Calculated properties

With optB88-vdW, we obtain for MgHfZn [P4/nmm] (remark: doubtful: it includes the strain energy of another functional's geometry) a formation energy of -0.11 eV atom⁻¹. Calculations on Hf2Zr2S7Se [Cm] with r²SCAN+D3(BJ) yield a formation energy of -1.84 eV atom⁻¹. When HgO (P3221) is measured, the formation enthalpy is -89.54 kJ/mol (red hexagonal). With optPBE-vdW, we obtain for hexagonal mercuric oxide a formation energy of -0.38 eV atom⁻¹. With PBEsol, we obtain for KYTe4 [P4/nbm] a formation energy of -0.94 eV atom⁻¹. Calculations on Cd2SnBr6 [C2/m] with rVV10 yield a formation energy of -1.10 eV atom⁻¹. With r²SCAN+D4, we obtain for InSb3Te6 [Pm] (remark: doubtful: it includes the strain energy of another functional's geometry) a formation energy of -0.20 eV atom⁻¹. With r2SCAN, we obtain for La3SeO3 [R-3] a formation energy of -3.28 eV atom⁻¹. Calculations on Li2AgMnCl6 [P1] with PET-OMat-S (machine-learned potential) yield a formation energy of -1.37 eV atom⁻¹. Calculations on TaTi4Pt3 [Cmmm] with PBEsol yield a formation energy of -0.67 eV atom⁻¹. With optB86b-vdW, we obtain for TaNi3 [P63/mmc] (remark: doubtful: it includes the strain energy of another functional's geometry) a formation energy of -0.36 eV atom⁻¹. With PBEsol, we obtain for Zn2SnO4 [Cmmm] a formation energy of -1.57 eV atom⁻¹. With r²SCAN+rVV10, we obtain for CoCu3In6 [P3m1] (remark: doubtful: it includes the strain energy of another functional's geometry) a formation energy of -0.01 eV atom⁻¹.